Within RPBE, a 4-atom Al cluster on bare distorted cubic TaN(100) (lowest-energy isomer identified, without surface reaction) (remark: the same calculation in r2SCAN+rVV10 missed its lab check; a larger cell may hold a lower, longer shape; a soft, vacancy-free slab, unlike the real crystal) is found to have an Eb/n relative to isolated adatoms (positive = attractive) of 0.18 eV, a ΔE for detaching one adatom to infinite separation on the surface of 0.21 eV, an energy per atom relative to the bulk metal of 0.35 eV, a per-atom atomization energy of the supported cluster, to free atoms and the bare surface of 2.81 eV and a splitting energy into 2-atom + 2-atom adsorbed clusters of 0.24 eV.
Within r2SCAN+rVV10, nickel cluster containing 3 atoms on alpha-cristobalite SiO2(101), single silanol density 4.9 per nm² (lowest-energy isomer identified, without surface reaction) (remark: this method missed its lab check; rests on an intact structure that is metastable against reacting with the surface; the flat form isn't level) is found to have an Eb/n relative to isolated adatoms (positive = attractive) of 0.97 eV, an energy per atom relative to the bulk metal of 2.70 eV and a per-atom atomization energy of the supported cluster, to free atoms and the bare surface of 2.15 eV.
a 6-atom platinum nucleus on the surface of monolayer MoS2 (lowest-energy isomer identified, without surface reaction) was studied in r2SCAN+rVV10 (remark: this method missed its lab check), where its Eb/n relative to isolated adatoms (positive = attractive) equals 1.08 eV, its ΔE for detaching one adatom to infinite separation on the surface equals 1.65 eV, its energy per atom relative to the bulk metal equals 1.92 eV, its per-atom atomization energy of the supported cluster, to free atoms and the bare surface equals 4.19 eV, its splitting energy into 4-atom + 2-atom adsorbed clusters equals 2.49 eV and its splitting energy into 3-atom + 3-atom adsorbed clusters equals 3.19 eV.
a 2-atom Mo cluster on chlorinated monoclinic HfO2(-111), with 2.3 terminal Cl and 6.9 bridging Cl per nm² (most stable isomer identified, with any surface reaction) was studied in HSE06+D3(BJ)//r2SCAN+rVV10 (remark: the same calculation in r2SCAN+rVV10 missed its lab check; may include a change of the surface itself; it reacts with the surface, and a lower structure may well be missing; the program warned about an electronic state), where its Eb/n relative to isolated adatoms (positive = attractive) equals 1.24 eV.
Within GGA-PBEsol, Sn_3/MgO(100) (clean surface) (lowest-energy isomer identified, without surface reaction) (remark: the same calculation in r2SCAN+rVV10 missed its lab check) is found to have an Eb/n relative to isolated adatoms (positive = attractive) of 1.18 eV and a ΔE for detaching one adatom to infinite separation on the surface of 1.46 eV.
Within r2SCAN+rVV10, a 4-atom Ru cluster on graphene (lowest form found, unreacted with the surface) (remark: this method missed its lab check) is found to have an Eb/n relative to isolated adatoms (positive = attractive) of 1.73 eV, a ΔE for detaching one adatom to infinite separation on the surface of 2.96 eV, an energy per atom relative to the bulk metal of 3.53 eV, a per-atom atomization energy of the supported cluster, to free atoms and the bare surface of 3.14 eV and a splitting energy into 2-atom + 2-atom adsorbed clusters of 3.64 eV.
Au_2/TiC(100) (clean surface) (lowest-energy isomer identified, without surface reaction) was studied in RPBE (remark: the same calculation in r2SCAN+rVV10 missed its lab check), where its Eb/n relative to isolated adatoms (positive = attractive) equals 0.45 eV, its ΔE for detaching one adatom to infinite separation on the surface equals 0.90 eV, its energy per atom relative to the bulk metal equals 0.48 eV and its per-atom atomization energy of the supported cluster, to free atoms and the bare surface equals 1.97 eV.
a 2-atom Ag cluster on bare TiN(111), ending in Ti (lowest form found, unreacted with the surface) was studied in GGA-PBEsol (remark: the same calculation in r2SCAN+rVV10 missed its lab check; the program warned about an electronic state; the slab's magnetism may be an artefact), where its Eb/n relative to isolated adatoms (positive = attractive) equals 0.07 eV, its ΔE for detaching one adatom to infinite separation on the surface equals 0.14 eV, its energy per atom relative to the bulk metal equals -0.25 eV and its per-atom atomization energy of the supported cluster, to free atoms and the bare surface equals 3.34 eV.